OFR2 predicts that Hg substituting for Ag in Ag4SSe [P4mm] (1 in 16) has a calculated energy gap between occupied and unoccupied states of 0.000 eV.
HSE12 gives triclinic As1 Nb3 P5 Ta3 [P1, no. 1] a calculated energy gap between occupied and unoccupied states of 0.000 eV.
DFT-r2SCAN gives Bi_Se in orthorhombic Ag1 Ba1 S1 Se2 Y1 [Cmcm, no. 63] (1 in 12) a calculated energy gap between occupied and unoccupied states of 0.000 eV.
DFT-HSE06 gives N_O (4-fold site) in orthorhombic Ba1 C1 O3 [Imm2, no. 44] (1 in 18) a calculated energy gap between occupied and unoccupied states of 3.471 eV, a net μ_spin per cell of 1 μ_B and a max. atomic spin moment ms of 0.586 μ_B.
AM05 predicts that P_O (next to 1 Ni and 3 Ti) in orthorhombic Ni1 O5 Ti2 [Cmcm, no. 63] (1 in 30) has a calculated energy gap between occupied and unoccupied states of 0.100 eV.
PBEsol+D3(BJ) gives P_Zn in chalcopyrite-type ZnSnSb2 (1 in 8) a calculated energy gap between occupied and unoccupied states of 0.000 eV.
DFT-PBEsol gives Sn substituting for Bi in BiCrO3 [Pnma] (1 in 8) (remark: not the ground state) a calculated energy gap between occupied and unoccupied states of 0.036 eV.
DFT-HSE06 gives Se_P (next to 1 Al and 3 Ga) in monoclinic ordered Ga0.8Al0.2P0.4Sb0.6 [Cm, no. 8] (1 in 6) a calculated energy gap between occupied and unoccupied states of 0.000 eV.
DFT-HSE06 gives rhombohedral Al2 Ga4 N3 P3 [R3, no. 146] a calculated energy gap between occupied and unoccupied states of 0.023 eV.
PBEsol+D3 predicts that C_Se in wurtzite MgSe (1 in 24) (remark: doubtful: the run may have ended in a false, metastable or unconverged electronic or spin state) has a calculated energy gap between occupied and unoccupied states of 0.000 eV.
r2SCANh gives Mo_Si (site 5 of 5) in 15R-SiC (5% Mo) a calculated energy gap between occupied and unoccupied states of 0.992 eV, a net μ_spin per cell of 2 μ_B and a max. atomic spin moment ms of 1.114 μ_B.
DFT-PBEsol predicts that Ru substituting for Ir in Mg2IrInO6 [R3] (1 in 4) (remark: not the ground state) has a calculated energy gap between occupied and unoccupied states of 0.000 eV.
DFT-PBEsol gives neutral V_Sn in rhombohedral ordered Cd0.5Zn1.5SnO4 [R-3m, no. 166] (28-atom cell) a calculated energy gap between occupied and unoccupied states of 0.000 eV.
DFT-PBEsol predicts that La_Nb in B-Nb2O5 (1 in 8) has a calculated energy gap between occupied and unoccupied states of 0.292 eV.
DFT-HSE06 predicts that Si_P (next to 1 Nb and 5 Ta) in monoclinic ordered Ta0.5Nb0.5P [Pc, no. 7] (1 in 16) has a calculated energy gap between occupied and unoccupied states of 0.000 eV.
DFT-HSE06 gives hexagonal Ir1 Mn3 Nb2 [P63/mmc, no. 194] a calculated energy gap between occupied and unoccupied states of 0.000 eV.
DFT (LDA) gives Ge_Ga (site 2 of 5) in orthorhombic Al1 As4 Ga5 Sb2 [Pmm2, no. 25] (1 in 10) a calculated energy gap between occupied and unoccupied states of 0.000 eV.
DFT-HSE06 gives As_Sn in tetragonal Ca1 Mg1 Sn1 [P4/nmm, no. 129] (1 in 8) a calculated energy gap between occupied and unoccupied states of 0.000 eV.
DFT (LDA) predicts that In_Cd (site 6 of 7) in rhombohedral Cd7 S2 Te5 [R3m, no. 160] (1 in 21) has a calculated energy gap between occupied and unoccupied states of 0.000 eV.
DFT-r2SCAN predicts that neutral V_Ta (site 1 of 2) in orthorhombic ordered Ta0.375Nb0.625P [Amm2, no. 38] (32-atom cell) has a calculated energy gap between occupied and unoccupied states of 0.000 eV.
DFT-r2SCAN gives Si_N (site 3 of 4) in monoclinic N3 Nb1 Sr2 [C2/c, no. 15] (1 in 12) a calculated energy gap between occupied and unoccupied states of 0.580 eV.
M08-HX gives Hf_Ga (site 2 of 2) in gamma-GaSe [R3m, no. 160] (1 in 14) a calculated energy gap between occupied and unoccupied states of 2.724 eV, a net μ_spin per cell of 1 μ_B and a max. atomic spin moment ms of 0.474 μ_B.
PBEsol+D3 gives monoclinic Cd6 Hg12 I2 Te19 Zn3 [Cm, no. 8] (close pair) a calculated energy gap between occupied and unoccupied states of 0.000 eV.
DFT-HSE06 predicts that Al_In (site 1 of 7) in monoclinic As3 In7 P2 Sb2 [Cm, no. 8] (1 in 21) has a calculated energy gap between occupied and unoccupied states of 0.140 eV.
DFT (LDA) predicts that neutral V_Al (site 5 of 5) in rhombohedral ordered AlAs0.4Sb0.6 [R3m, no. 160] (40-atom cell) has a calculated energy gap between occupied and unoccupied states of 0.000 eV.
GW (G₀W₀@r2SCAN) predicts that a neutral Ga vacancy in TiGaF5 [C2/c] (28-atom cell) has a calculated energy gap between occupied and unoccupied states of 4.005 eV.
DFT-PBEsol gives As substituting for S in Hg3STe2 [I-4m2] (1 in 5) a calculated energy gap between occupied and unoccupied states of 0.000 eV.
DFT-PBEsol predicts that Pb_Sn (next to 2 Si and 2 Sn) in monoclinic Ge3 Si5 Sn4 [Pm, no. 6] (1 in 8) has a calculated energy gap between occupied and unoccupied states of 0.000 eV.
DFT-HSE06 gives Bi_Cd in chalcopyrite CdSiAs2 [I-42d, no. 122] (12.5% Bi) a calculated energy gap between occupied and unoccupied states of 0.000 eV.
TASK predicts that orthorhombic Br4 Fe1 Na2 [Cmmm, no. 65] has a calculated energy gap between occupied and unoccupied states of 1.153 eV.
optB88-vdW gives In_Cd (site 4 of 4) in orthorhombic Cd4 Hg2 S3 Se3 [Pmm2, no. 25] (1 in 8) a calculated energy gap between occupied and unoccupied states of 0.000 eV.
DFT-HSE06 predicts that neutral H_i in monoclinic As1 Ba2 Bi1 Hg1 [Cc, no. 9] (30-atom cell) has a calculated energy gap between occupied and unoccupied states of 0.000 eV.